Task: estimate the DFT-LDA result for TaNbWSi6 (P2) (remark: doubtful: it includes the strain energy of another functional's geometry).
Answer: E_f -0.5 eV/atom

Task: estimate the GGA-PBE result for Mn3ZnN (Pm-3m) ((001) plane strained biaxially by -3%, remaining dimensions unchanged).
Answer: DOS within ~0.2 eV of E_F 0.764 states/eV per atom, spin polarization around the Fermi energy -13.53 % and maximum local spin moment 1.315 μ_B
Experimentally, unstrained Mn3ZnN (cubic, Pm-3m) has an ordered moment of 0.617 μB (for Mn, 4.2 K, Mn I site).

Q: What does DFT-LDA give for Al3AsSb2 (P3m1)?
A: The harmonic average of the effective mass of holes over crystal directions is 0.200 m₀, the Voigt–Reuss–Hill shear modulus is 34.78 GPa, the isotropic Young's modulus in the Voigt–Reuss–Hill (VRH) scheme is 87.63 GPa, the single-crystal elastic constant C11 is 112.3 GPa and the single-crystal elastic constant C12 is 37.06 GPa.

Q: What does GGA-PBEsol give for In3AlP2As2 (Cm) (+4.5% biaxial strain in the (100) plane, other dimensions held)?
A: The E(ε) − E(0) is 44.24 meV per atom and the average in-plane stress (σ_xx + σ_yy)/2 (tensile > 0) is 5.816 GPa.

Task: estimate the PET-MAD-S 1.6 (machine-learned potential) result for Sn3C2Ge (I-4m2).
Answer: single-crystal elastic constant C44 2.29 GPa

Task: estimate the GGA-PBEsol result for hexagonal lanthanum oxide ((11-20) plane strained biaxially by -4.5%, remaining dimensions unchanged).
Answer: lowest Γ-point phonon frequency excluding acoustic modes (imaginary reported as negative) 118.8 1/cm, direction-averaged optical dielectric constant 5.038 and direction-averaged n(0) 2.245
Experiment gives unstrained La2O3 (P-3m1) an electronic permittivity of 4 (refractive index squared) and a refractive index of 2.03 (at 589 nm).

Task: estimate the PBE+U result for MnPtF4 (I4/mcm).
Answer: a 5.427 Å and lattice constant c 10.62 Å

Task: estimate the PET-OMat-S (machine-learned potential) result for CuPt-ordered In2AsSb.
Answer: lowest Γ-point phonon frequency excluding acoustic modes (imaginary reported as negative) 33.11 1/cm

Task: estimate the HSE06@PBE result for Ba2PbHfO6 (P4/mmm).
Answer: computed E_g (direct) 2.262 eV

Task: estimate the GFN1-xTB (tight binding) result for Ga3AlO6 (Cm) (at 9 GPa).
Answer: volume 10 Å^3/atom

Q: What does GGA-PBEsol give for Pb2NiWO6 (lead nickel tungstate) (Fm-3m) (+1% axial strain in the [001] direction) (remark: doubtful)?
A: The conduction-band effective mass is 0.71 m₀.

Task: estimate the PET-OMat-S (machine-learned potential) result for CaMgGeSe3 (P-6).
Answer: incompressibility 41 GPa

Task: estimate the EAM (force field) result for Fe4Co5Ni (P4/mmm).
Answer: incompressibility 179 GPa

Task: estimate the DFT-LDA result for LaSc2S4I (P4/mmm) (under uniaxial strain of -3% in the [100] direction, other dimensions fixed).
Answer: E(ε) − E(0) 7.591 meV per atom and stress along the uniaxial loading direction (positive for tension) -2.763 GPa

Q: What does r²SCAN give for InGa2N3 (P3m1)?
A: The E_f is -0.4 eV/atom.

Q: What does DFT-LDA give for VSe2 (vanadium diselenide) (P-3m1) ((0001) plane strained biaxially by +2.25%, remaining dimensions unchanged)?
A: The net magnetization is 0.0 μB per atom.

Task: estimate the r2SCAN+rVV10 result for Ni3Si (trinickel silicide) (Pm-3m).
Answer: DOS within ~0.2 eV of E_F 0.543 states/eV per atom, mean Fermi speed 1.567 10⁵ m/s, Voigt–Reuss–Hill shear modulus 120.5 GPa, isotropic Young's modulus in the Voigt–Reuss–Hill (VRH) scheme 310.0 GPa, single-crystal elastic constant C11 354.7 GPa and single-crystal elastic constant C12 185.5 GPa
In experiments on it, the Young's modulus is 139.3 GPa.

Q: What does GGA-PBE give for Cu2SeTe (P-6m2)?
A: The E_f is 0.0 eV/atom.

Q: What does GGA-PBEsol give for B2 CoFe (-2% (001) biaxial strain)?
A: The net magnetization is 2.2 μB per atom.
In experiments on unstrained CoFe (CuZn type, Pm-3m), the saturation moment per atom is 2.35 μB (0 K, ordered state).

Q: What does GGA-PBEsol give for LuYOsMg (F-43m) (+0.8% axial strain in the [110] direction)?
A: The mass density is 9.594 g/cm^3, the ⟨d_NN⟩ is 2.982 Å, the minimum distance from Os to its nearest neighbors is 2.979 Å, the maximum first-shell bond length around osmium is 3.013 Å and the mean strain normal to the load axis is -0.279 %.

Task: estimate the HSE result for HfZrS4 (P-3m1) (+3% biaxial strain in the (0001) plane).
Answer: computed VBM–CBM gap 1.7 eV

Q: What does PET-OMat-S (machine-learned potential) give for L12 Ni3Pt (Pm-3m)?
A: The incompressibility is 207 GPa.

Q: What does r²SCAN give for cesium-I?
A: The a is 6.269 Å, the mass density is 1.791 g/cm^3 and the ⟨d_NN⟩ is 5.429 Å.
Experiment gives Cs (Im-3m) a = 6.05 Å (bcc) and a density of 1.9 g/cm³ (bcc, 293 K).

Task: estimate the GGA-PBE result for MnFePtNi9 (P3m1) (remark: doubtful: it includes the strain energy of another functional's geometry).
Answer: E_f -0.1 eV/atom

Task: estimate the PBE+D3(BJ) result for V2PAsS6 (Cm).
Answer: E_f -0.6 eV/atom

Q: What does MACE-MPA-0 (machine-learned potential) give for CdIn2SiO6 (P-6m2) (remark: doubtful: it includes the strain energy of another functional's geometry)?
A: The E_f is -1.7 eV/atom.

Q: What does revTPSS give for ZrN (zirconium nitride) (Fm-3m) (P = 10 GPa)?
A: The DOS within ~0.2 eV of E_F is 0.316 states/eV per atom and the mean Fermi speed is 10.61 10⁵ m/s.

Q: What does SevenNet-l3i5+D3(BJ) (machine-learned potential) give for Mg3ZnO4 (P-3m1) (P-3m1 order with 50% unlike pairs)?
A: The volume is 11 Å^3/atom.

Q: What does GGA-PBEsol give for Hf2WTiO8 (Cmm2)?
A: The volume is 12 Å^3/atom.

Task: estimate the SevenNet-0 (machine-learned potential) result for Cr2WTa3C6 (P3) (remark: without LO-TO splitting).
Answer: highest optical phonon frequency at Γ 756 1/cm

Task: estimate the GGA-PBE result for MgZnO2 (P3m1) (+1% (10-10) biaxial strain).
Answer: E(ε) − E(0) 1.282 meV per atom and average in-plane stress (σ_xx + σ_yy)/2 (tensile > 0) 1.744 GPa

Q: What does GGA-PBEsol give for HfTiNbN3 (Cmcm)?
A: The DOS within ~0.4 eV of E_F is 0.420 states/eV per atom and the relative energy vs. I4mm ordering is 4.749 meV per atom.